DFT results

1. Ru(0001) (clean surface), tricarbonyl(1,3-cyclohexadiene)ruthenium adsorbed on a full inhibitor layer of butylphosphonic acid (bound by BuPO3H2 → PC4H10O3* + ½ H2; 5.7 per nm²), less one molecule per cell,, 1.57 nm² supercell: optB88-vdW//r²SCAN+rVV10 (remark: not checked against measurements; the reference layer relaxed to a lower form) molecular adsorption energy (negative if bound) -0.70 eV
2. a-Si3N4 surface bearing 4.3 NH2 groups and 4.3 NH groups per nm², RuO4 adsorbed on a full inhibitor layer of pivalic acid (bound by tBuCOOH + NH2* → C5H9O2* + NH3; 3.4 per nm²), 1.16 nm² supercell: rev-vdW-DF2//r²SCAN+rVV10 (remark: not checked against measurements; its electronic state is in doubt; one patch of a glass that a learned potential made; the slab has a lower form) molecular adsorption energy (negative if bound) -0.30 eV
3. amorphous SiO2 film surface with an areal OH density of 4.1/nm², tricarbonyl(trimethylenemethane)ruthenium adsorbed on a full inhibitor layer of (dimethylamino)trimethylsilane (bound by SiMe3(NMe2) + H* → SiC3H9* + C2H7N; 2.8 per nm²), less one molecule per cell,, 1.45 nm² supercell: optB88-vdW//r²SCAN+rVV10 (remark: not checked against measurements; one patch of a glass that a learned potential made; the slab has a lower form) molecular adsorption energy (negative if bound) -0.85 eV
4. W(110) (clean surface), Mo(CO)6 adsorbed on a full inhibitor layer of 1,2,4-triazole (bound by triazole → C2H3N3*; 2.7 per nm²), 1.48 nm² supercell: r²SCAN+rVV10 (remark: not checked against measurements) molecular adsorption energy (negative if bound) -0.79 eV
5. Mo(110) (clean surface), bis(ethylcyclopentadienyl)ruthenium adsorbed on a full inhibitor layer of trimethoxy(propyl)silane (bound by Si(nPr)(OMe)3 → SiC5H13O2* + CH2O* + ½ H2; 2.0 per nm²), less one molecule per cell,, 1.54 nm² supercell: optB88-vdW//r²SCAN+rVV10 (remark: not checked against measurements) molecular adsorption energy (negative if bound) -1.78 eV
6. bare TiN(100) surface, tricarbonyl(trimethylenemethane)ruthenium adsorbed on a full inhibitor layer of benzenethiol (bound by PhSH → C6H5S* + ½ H2; 2.8 per nm²), 1.78 nm² supercell: rev-vdW-DF2//r²SCAN+rVV10 (remark: not checked against measurements; its electronic state is in doubt) molecular adsorption energy (negative if bound) -0.44 eV
7. amorphous HfO2 film surface with an areal OH density of 6.7/nm², phenylphosphonic acid adsorbed, 1.19 nm² supercell: r²SCAN+rVV10 (remark: not checked against measurements; one patch of a glass that a learned potential made) molecular adsorption energy (negative if bound) -2.12 eV
8. hydroxylated ZrO2(-111) in the monoclinic phase, with 4.5 bridging OH/nm², HfI4 adsorbed, 1.33 nm² supercell: ωB97M-V//r²SCAN+rVV10 (remark: not checked against measurements; includes a rearrangement of the surface) molecular adsorption energy (negative if bound) -3.66 eV
9. amorphous Al2O3 with 7.2 OH per nm², tetrakis(dimethylamido)zirconium adsorbed, 1.11 nm² cell: rev-vdW-DF2//r²SCAN+rVV10 (remark: not checked against measurements; crowded by its periodic images; includes a surface proton's move; one patch of a glass that a learned potential made; the slab has a lower form) molecular adsorption energy (negative if bound) -1.84 eV